Computed values

[Hf(C₂O₄)₂(OH)(H₂O)₂]⁻(aq), pentagonal bipyramidal, singlet, ligand bound by 4 carboxyl O; ligand, in any protonation state: oxalate / ωB97M-V/SMD//B3LYP-D4 with no outer waters / lowest Hf–O(carboxyl) Wiberg bond index 0.46 / highest WBI among the bonds from Hf to the ligand's carboxyl O atoms 0.48 / Hf–hydroxido Wiberg BO 0.95 / WBI_min(Hf–OH2) 0.32 / largest Wiberg index between hafnium and any aqua ligand 0.36
Ru [P6₃/mmc, #194], atomic B adsorbate on the (0001)-oriented surface, unreconstructed, with the A step (close-packed, with a square microfacet), on the vicinal (01-19) surface with terraces 10.5 Å wide on average, between A and B steps in turn, one B per 8.1 Å of step, with B at the step, in an hcp hollow, bonded to 1 Ru of the terrace and 2 Ru of the step's edge / DFT-PBEsol (remark: not checked against measurements; on a coarse k-mesh; may be a saddle) / relative energy (lowest-energy step site set to zero) 0.95 eV